Simulation summary

We ran r²SCAN on Al3C3V (space group #194) and found that its net moment is 0.00 μB/atom.